- PbCd2S3 in C2/c: r2SCAN volume 22.4 Å³/atom